Calculated properties

NaHgSb (space group No. 194) | GGA-PBE | bulk modulus: 23 GPa
Mg3ZnO4 (space group Cmmm) | GGA-PBEsol | bulk modulus: 164 GPa
rubidium hexafluorophosphate (space group No. 148) | SevenNet-l3i5 (machine-learned potential) | bulk modulus: 14 GPa
Na2CaNI (space group P4/mmm) | GGA-PBE | bulk modulus: 32 GPa